{"formula": "NiCl2(10-14) facet", "case": "ligand transfer Cl* + Sn(acac)2 → acac* + SnCl(acac), which hands acac to a top Ni atom (originally bonded to 5 Cl), lateral cell area of 1.44 nm²", "xc": "r2SCAN+rVV10", "new oxygen–nickel bond length in the product [angstrom]": 1.95}